Simulation summary

| Formula | Case | Theory | Remark | Result |
|---|---|---|---|---|
| 3-atom Ir cluster on bare NiSi(010), in the setting Pnma, whose b is the shortest axis | minimum-energy geometry found, adsorbate–surface reaction allowed | r²SCAN+rVV10 | this method missed its lab check; may include a change of the surface itself; it reacts with the surface, and a lower structure may well be missing; the thin slab distorts; the surface is metastable, as it has a lower form | energy gain per atom on clustering of isolated adatoms (positive if clustering is favorable) -0.06 eV; energy per metal atom referenced to the bulk phase of the metal -0.63 eV; E_b/n relative to isolated gas-phase atoms (positive = bound) 8.21 eV |
| Ru(0001) with adsorbed cyclo-C(CH₂)CHCHCHCH | - | optB88-vdW//rev-vdW-DF2 | the same calculation in rev-vdW-DF2 missed its lab check | adsorption energy E_ads (negative = bound) -3.61 eV; formation energy with CH₄(g) and H₂(g) as reference states 4.16 eV |
| gas-phase dissociative ionization e⁻ + SiCl3(Me-amd) → SiCl2(Me-amd)⁺ + Cl + 2 e⁻ | Me-amd: N,N'-dimethylacetamidinato | r²SCAN-D4//ωB97X-D3(BJ) | not checked against measurements | thermochemical threshold at 0 K 9.47 eV |
| added Cu atom in a-Ni₅₀Zr₅₀ | seeded in the largest open-volume sites and relaxed, site-averaged | r²SCAN | a learned potential made the glass | Bader effective charge of Cu at the easiest hop's saddle, positive for electron loss -0.81 e; volume of the Bader basin of Cu at the easiest hop's saddle 16.3 Å3; magnetic moment of Cu at the saddle point of the jump with the lowest migration barrier 0.0 μB; d_min(Cu–X), X = any atom, at the lowest-energy-barrier saddle point 2.32 angstrom |